First-principles data

1. fcc Cu Σ3 [1-10] ATGB with (771)/(113) planes: r2SCAN meta-GGA (remark: this method missed its lab check) GB energy 0.42 J m-2, area-normalised excess volume 0.12 angstrom
2. amorphous InGaZnO_x (In/Ga/Zn molar ratio 4/1/1), O atom (of a hydroxyl; neighbours Zn at 1.92 Å (which has 5 O), In at 2.26 Å (5 O); H at 0.974 Å; 0.97 Å from the defect) at interstitial H (charge -1; as a hydroxyl; nearest metals Zn at 2.5 Å, In at 2.8 Å, In at 2.8 Å, Ga at 3.0 Å and Ga at 3.1 Å): r2SCAN meta-GGA (remark: not checked against measurements; a learned potential made the glass; it may ionize in a larger cell; metals trap two of the electrons, and in HSE06 such forms are almost never as stable as charge +1; without the cell's charged background, about 0.2 eV higher per unit of positive charge; with the core hole its sign may differ) initial-state contribution to the O 1s binding energy shift from the average over O atoms in the defect-free film -0.11 eV, O 1s binding energy shift in the initial-state approximation, relative to the same atom without the defect -0.03 eV
3. Rh2Si [Pnma], point defect Si_i, Si-Rh dumbbell on Rh site, lowest-energy form found: PBEsol + dilute-defect thermodynamics (remark: not checked against measurements) Arrhenius formation energy at 300 °C at exact stoichiometry 4.03 eV, Arrhenius formation energy at 300 °C in Rh-rich material (0.2 at.% excess Rh) 5.06 eV, Arrhenius formation energy at 300 °C in Si-rich material (0.2 at.% excess Si) 2.28 eV
4. the aqueous conversion of [MoO2(H2PO4)(OH)(H2O)2] (distorted octahedral, singlet, ligand bound by 1 phosphoryl O, protonated at phosphoryl O ×2) to [MoO2(H2PO4)(OH)(H2O)] (octahedral, singlet, ligand bound by 2 phosphoryl O, protonated at phosphoryl O ×2), balanced by liquid water; ligand, in any protonation state: phosphate: LC-ωPBE-D3(BJ)/SMD//B3LYP-D4 with no outer waters (remark: not checked against measurements) ΔG°(25 °C) 1.2 kJ/mol
5. H segregant at the O-terminated Rh(111)/SiO2(0001) coincidence interface (SiO2 as α-quartz), Γ = 1/0.81 atoms/nm², 13:4 interface supercell, twisted by 13.9°, SiO2 lattice strained -1.5% and -1.5%: r2SCAN meta-GGA (remark: not checked against measurements; an idealized interface, with no sites tried inside the SiO2; the host has moments that may be an artifact; the fracture surfaces are metastable; the bare oxygen-rich face may have a lower form) ΔE_FS of an interstitial solute, bulk Rh site to Rh fracture surface (negative if bound) -0.84 eV
6. NO3⁻ binding to [Al(H2O)6]³⁺ in water (giving [Al(NO3)(H2O)5]²⁺ + H2O), ligand, in any protonation state: nitrate: r2SCAN-D4/SMD//B3LYP-D4 with 12 explicit outer waters (remark: the same calculation in ωB97M-V/SMD missed its lab check; the method's mean absolute error on like measurements is 1.9 log units) log₁₀ K_bind (25 °C) -0.1
7. CCN on Ru(0001): rev-vdW-DF2 q_ads (Bader) -0.68 e, ΔΦ_ads at an area of 1.02 nm² per adsorbate 0.90 eV, ω_max of the adsorbate (harmonic) 2135 cm-1
8. gaseous HfCp2Cl2⁻, doublet, anion of: dichlorobis(cyclopentadienyl)hafnium: ωB97X-D3(BJ) shortest distance from the central hafnium atom to a ligand carbon atom 2.433 angstrom, longest Hf–C distance from the central atom to a ligand 2.543 angstrom, central atom–ligand distance d(Hf–Cl) 2.538 angstrom, ∠Cl–Hf–Cl 88 degrees, smallest Cl–Hf–Cp bond angle 106 degrees, ∠(Cl–Hf–Cp)_max 107 degrees
9. polar orthorhombic (Pca21) HfO2 with La on 6.25% of the cation sites and Ta on 6.25% of the cation sites, stress-free, one quasi-random Hf28La2Ta2O64 cell, uniform polarization reversal with oxygen crossing the cation planes, through Pbcm: r2SCAN+rVV10 (remark: not checked against measurements) switching barrier E_b 150.2 meV per formula unit, energy of the polarization-reversed state with respect to the starting state, for a fixed dopant arrangement 0.8 meV per formula unit, P_s along c (ΔP/2) 68.2 μC/cm²
10. lone Mo adatom at a square-microfaceted A step on Ir(111): r2SCAN+rVV10 (remark: this method missed its lab check on barriers) terrace migration energy for hopping, upper terrace 0.587 eV, migration barrier along the step bottom, by hopping 1.258 eV, step-descent barrier by hopping, from the upper step edge 0.889 eV, Ehrlich–Schwoebel barrier for hopping (step-descent saddle energy minus terrace saddle energy) 0.195 eV, E_a for step descent by exchange (initial state at the upper step edge) 0.594 eV, Ehrlich–Schwoebel barrier for exchange (step-descent saddle energy minus terrace saddle energy) -0.101 eV
11. 6.25 cat.% Y + 6.25 cat.% Gd co-doped tetragonal HfO2 (P42/nmc) with compensating O vacancies on 3.12% of O sites, zero stress, one Hf28Y2Gd2O62 special quasirandom structure (SQS): r2SCAN+rVV10 (remark: the tetragonal cell is distorted, and is tetragonal only on average) effective CN of Y 7.5, average bond length l_av of Y 2.303 angstrom, effective CN of Hf 6.7, average bond length l_av of Hf 2.135 angstrom, effective CN of Gd 7.9, average bond length l_av of Gd 2.382 angstrom
12. neutral Ge atom interacting with a neutral Y atom in vacuum, lowest electronic state found, relative to the separated-atom limit: scalar-relativistic CCSD(T) (remark: not checked against measurements) V(r = 0.9 Å) 229.4 eV, V(r = 1 Å) 150.1 eV, V(r = 1.1 Å) 99.49 eV, V(r = 1.2 Å) 66.21 eV, V(r = 1.3 Å) 43.69 eV, V(r = 1.4 Å) 28.73 eV
13. gas-phase reaction NbH3Cp2 → NbH2Cp2 + H: PBE0-D3(BJ) (remark: not checked against measurements) ΔH_r(T = 298 K) 246.2 kJ/mol, ΔS_reaction (T = 298 K, P = 1 bar) 123 J/(mol K)
14. amorphous InGaZnO_x (In/Ga/Zn molar ratio 4/2/3), O atom (bonded to 1 In and 2 Zn; 3.31 Å from the defect) at an O vacancy holding one H (charge -1; as H on metal; the missing O was bonded to 2 In and 2 Zn; nearest metals Zn at 1.8 Å, Zn at 1.9 Å, In at 2.1 Å, In at 2.5 Å and Zn at 3.6 Å): HSE06 on r2SCAN geometries (remark: such values missed their lab check; a learned potential made the glass; it may ionize in a larger cell; metals trap two of the electrons, and in HSE06 such forms are almost never as stable as charge +1) ¹⁷O C_Q 5.65 MHz
15. w-Al0.75Sc0.25N:La with La at 8.33% of cation sites, (0001) film, -2% biaxial strain, Al32Sc12La4N48 SQS cell, homogeneous polarization switching via the h-BN-like structure: DFT (PBEsol) (remark: not checked against measurements) energy of the polarization-reversed state with respect to the starting state, for a fixed dopant arrangement 18.0 meV per formula unit, P_s along c (ΔP/2) 120.6 μC/cm²
16. (001)-oriented ferroelectric KNbO3 film (P4mm) sandwiched between short-circuited iridium-terminated IrAl(001) electrodes, single-domain KO-terminated slab, 17 cation layers thick, CsCl-type IrAl constrained to the slab's in-plane lattice, abrupt contacts: r2SCAN+rVV10 (remark: not checked against measurements) minimum principal strain of the electrode matched to the film (tensile positive) -6.1 %, higher principal misfit strain in the electrode fitted to the film (+ tensile, − compressive) -6.1 %
17. gas-phase dissociative electron attachment e⁻ + EtNH2 → CH2NH2⁻ + CH3, parent molecule: ethylamine: PBE0-D3(BJ)//ωB97X-D3(BJ) (remark: not checked against measurements) E_th (thermochemical, 0 K) 4.08 eV
18. α-W, point defect Si_W: DFT (PBEsol) (remark: this method missed its lab check) relaxation volume -3.1 Å3, strain derivative of the formation energy under tensile biaxial strain in the (110) plane 74 meV/%, dE_f/dε (uniaxial stress ∥ [100], tensile ε > 0) 28 meV/%
19. the gas-phase protolysis MoCl5 + H2O2 → Mo(OOH)Cl4 + HCl: transition-state theory with Eckart tunneling on PW6B95-D3(BJ)//ωB97X-D3(BJ) (remark: the same calculation in ωB97M-V missed its lab check on rates) log10 of the high-pressure-limit rate constant (cm³ molecule⁻¹ s⁻¹) at 100 °C -17.8, log10 of the high-pressure-limit rate constant (cm³ molecule⁻¹ s⁻¹) at 200 °C -17.2, log10 of the high-pressure-limit rate constant (cm³ molecule⁻¹ s⁻¹) at 300 °C -16.7, log10 of the high-pressure-limit rate constant (cm³ molecule⁻¹ s⁻¹) at 400 °C -16.3
20. wurtzite AlN with Ga on 33.3% of the cation sites, stress-free, one quasi-random Al32Ga16N48 cell: DFT (PBEsol) (remark: the same calculation in r2SCAN+rVV10 missed its lab check) high-frequency dielectric constant perpendicular to the c axis 4.92, high-frequency dielectric constant parallel to the c axis 5.12
21. a Ge vacancy near the interface of SiO2 on Si0.75Ge0.25(001) strained to Si, 2.1 Å into the Si0.75Ge0.25 from interface 1, at a site bonded to 1 Ge + 3 Si: HISS (remark: one site in one model; a metastable level in HSE06; the defect moves or rebonds away from this site; includes a wider rearrangement of the stack; a lower state of another sort isn't counted; the same calculation in HSE06 missed its lab check) defect transition level (0/-1) above E_V of Si0.75Ge0.25 1.09 eV
22. aqueous cleavage of the In-O bond of In(OH)2(H2O)-OZn(OH)(H2O)2 (a cluster model of an oxide of In, Ga, Zn or Sn, such as IGZO or ITO) by HF, microsolvated by 3 extra waters, 1 mol/L etchant, metal binds the entering ligand first: r2SCAN-D4/SMD//B3LYP-D4 (remark: this method missed its lab check; the change with temperature is unreliable; the metal has fewer neighbors than in many solids, so may react far more easily than its film; the metal may hold too few waters; ωB97M-V's barriers on metals are below measured ones; forms with a further bridge, which can be much lower, were left out) decadic logarithm of the Eyring–Polanyi rate per bond in s⁻¹ at 80 °C with etchant at 1 mol dm⁻³ 6.1
23. bare Mo(110), reaction MoO2Cl2 → MoOCl2* + O* at a full inhibitor layer of butanal (bound by butanal → C4H7O* + ½ H2; 5.9 per nm²), less one molecule per cell,, 1.54 nm² cell, gas at 10 Pa: transition-state theory on r2SCAN+rVV10 (remark: not checked against measurements; a higher saddle may lie on the way; the inhibitors move aside, over an unknown barrier; with estimated vibrations) log10 of the rate constant of the reverse reaction in s⁻¹ at 400 °C 7.9, log10 of the reaction probability at 400 °C 0.0
24. electron-attachment-induced dissociation of gaseous SeH into H⁻ and a neutral selenium atom: B2GP-PLYP-D3(BJ)//ωB97X-D3(BJ) (remark: not checked against measurements) E_th (thermochemical, 0 K) 2.60 eV